Q: What does PET-MAD-S 1.6 (machine-learned potential) give for MgSc₅Ir₄ (P4/mmm, tetragonal) (remark: without LO-TO splitting)?
A: The highest zone-center phonon is 337 cm⁻¹.

Task: estimate the PBEsol result for In₃BAs₂Sb₂ (Cm, monoclinic) (remark: without LO-TO splitting).
Answer: highest zone-center phonon 576 cm⁻¹

Q: What does SevenNet-l3i5 (machine-learned potential) give for Y3Si (Pnma) (remark: without LO-TO splitting)?
A: The highest zone-center phonon is 265 cm⁻¹.

Task: estimate the PBEsol result for In₅P₂As₂Sb (Cm, monoclinic) (remark: without LO-TO splitting).
Answer: highest zone-center phonon 309 cm⁻¹